First-principles data

Formula	Space group	Theory	Remark	Absorption threshold for vertical transitions at α = 1 μm⁻¹ [eV]	Calculated offset of the absorption onset above the band gap [eV]	Absorption threshold for vertical transitions at α = 10 μm⁻¹ [eV]	Direct absorption coefficient at 589 nm [per μm]	Ideal solar cell efficiency for a 0.5 μm thick absorber with direct absorption only [%]
Rb2Zn2Si8O19	C2	r2SCAN shifted to the HSE06 gap	-	6.48	0.26	8.36	0.00	0.0
GaCrF5	C2/c	r2SCAN+U shifted to the HSE06 gap	-	5.39	1.75	8.85	0.00	0.1
MnSi(BO3)2	R-3	r2SCAN+U shifted to the HSE06 gap	-	6.41	0.11	7.82	0.00	0.0
KFePt3O8	Cm	r2SCAN shifted to the HSE06 gap	-	2.90	0.03	3.18	0.00	5.6
C22H16F6N4O8S2U	P-1	r2SCAN+rVV10 shifted to the HSE06 gap	-	3.31	0.09	4.48	0.00	1.4
NaCoCrF6	P-31c	r2SCAN+U shifted to the HSE06 gap	-	5.37	0.15	6.30	0.00	0.0
C14H6S4	C2/c	r2SCAN+rVV10 shifted to the HSE06 gap	-	2.89	0.05	2.92	0.00	5.8
Cs2RbInO3	C2/m	r2SCAN+rVV10 shifted to the HSE06 gap	-	3.85	0.28	4.41	0.00	0.2
Na4CoO4	P-1	r2SCAN+U shifted to the HSE06 gap	-	3.35	0.11	3.52	0.00	2.0
KScP2S6	Fdd2	r2SCAN+rVV10 shifted to the HSE06 gap	-	3.81	0.03	3.83	0.00	0.2
C4H4ClN3	P2_1/c	r2SCAN+rVV10 shifted to the HSE06 gap	-	3.46	0.04	3.89	0.00	1.4
TlCdHfF7	Cmcm	r2SCAN shifted to the HSE06 gap	-	6.38	0.02	6.61	0.00	0.0
NaHoS2	R-3m	r2SCAN shifted to the HSE06 gap	4f levels left out	4.14	0.92	4.19	0.00	0.0
Co7(HPO4)4(PO4)2	P-1	r2SCAN+U shifted to the HSE06 gap	-	4.83	0.33	6.37	0.00	0.0
RaGa2GeS6	P1	r2SCAN shifted to the HSE06 gap	-	3.89	0.07	4.05	0.00	0.1
K2Cu3Ge5O14	P-1	r2SCAN shifted to the HSE06 gap	-	3.76	0.01	4.09	0.00	0.4